Calculated properties

Within HSE03, vanadium molybdenum chromium carbide (VMoCr2C2) (Pm, no. 6) is found to have an average DOS within approximately ±0.2 eV of the Fermi level of 0.551 states/eV per atom.

intermetallic WRuCu (I4mm, no. 107) (+2% isotropic strain within the (110) plane) was studied in DFT (PBEsol), where its average DOS within approximately ±0.2 eV of the Fermi level equals 0.925 states/eV per atom, its mean carrier speed at the Fermi energy equals 2.136 10⁵ m/s, its strain energy equals 17.10 meV per atom and its half-trace of the in-plane stress tensor (compression negative) equals 9.832 GPa.

intermetallic RhNi3 (Pmmn, no. 59) was studied in r2SCAN meta-GGA, where its average DOS within approximately ±0.2 eV of the Fermi level equals 1.202 states/eV per atom, its degree of spin polarisation around EF equals -74.58 %, its Voigt–Reuss–Hill shear modulus equals 72.44 GPa, its VRH Young's modulus equals 196.5 GPa, its maximum site-projected spin moment equals 0.983 μB and its Poisson's ratio νH in the Hill approximation equals 0.356.

TiTaMoCo (F-43m) was studied in TM, where its average DOS within approximately ±0.2 eV of the Fermi level equals 0.553 states/eV per atom and its mean carrier speed at the Fermi energy equals 3.131 10⁵ m/s.